With DFT-r2SCAN, we obtain for Ir3AgCu4 (Cm) (+0.5% biaxial strain in the (001) plane) an electronic DOS in a window of about ±0.2 eV centered on the Fermi energy of 1.014 states/eV per atom, an E_strain of 0.591 meV/atom and an avg. in-plane stress (+ = tension) of 1.350 GPa.
Calculations on Bi₂RuAlO₆ (bismuth ruthenium aluminum oxide) (R3̄m) with DFT-PBEsol yield an electronic DOS in a window of about ±0.2 eV centered on the Fermi energy of 0.321 states/eV per atom, a spin polarisation of the electronic states near the Fermi level of -84.71 % and a largest local spin magnetic moment μ_spin of 0.762 μB.
With DFT-HSE06, we obtain for MnP-type molybdenum monoarsenide ([010] axis strained uniaxially by -0.75%) an electronic DOS in a window of about ±0.2 eV centered on the Fermi energy of 0.345 states/eV per atom, an E_strain of 0.671 meV/atom and a σ_uniaxial (tensile > 0) of -1.642 GPa.
With SOGGA, we obtain for MnCoHfSi₂ (manganese cobalt hafnium silicide) (I4̄m2) an electronic DOS in a window of about ±0.2 eV centered on the Fermi energy of 0.756 states/eV per atom.
With DFT-r2SCAN, we obtain for Ta₂W₃N₅ (tantalum tungsten nitride) (Amm2) (biaxial ε∥ = +2%, (001) plane) an electronic DOS in a window of about ±0.2 eV centered on the Fermi energy of 0.417 states/eV per atom, an E_strain of 19.76 meV/atom and an avg. in-plane stress (+ = tension) of 14.59 GPa.
With TPSS, we obtain for VZrCN (R3m) ([0001] axis strained uniaxially by -0.5%) an electronic DOS in a window of about ±0.2 eV centered on the Fermi energy of 0.457 states/eV per atom, a mean magnitude of the group velocity on the Fermi surface of 3.972 10⁵ m/s, an E_strain of 0.348 meV/atom and a σ_uniaxial (tensile > 0) of -1.980 GPa.
With DFT (LDA), we obtain for Y2Pt6Al (C2/m) (-1.5% biaxial strain in the (001) plane) an electronic DOS in a window of about ±0.2 eV centered on the Fermi energy of 0.450 states/eV per atom.
Calculations on Ca₂MnBiO₆ (calcium manganese bismuth oxide) (C2/m) ([010] axis strained uniaxially by -0.8%) with DFT-PBEsol yield an electronic DOS in a window of about ±0.2 eV centered on the Fermi energy of 0.309 states/eV per atom, a spin polarisation of the electronic states near the Fermi level of 29.79 %, a largest local spin magnetic moment μ_spin of 2.611 μB, an E_strain of 0.503 meV/atom and a σ_uniaxial (tensile > 0) of -1.404 GPa.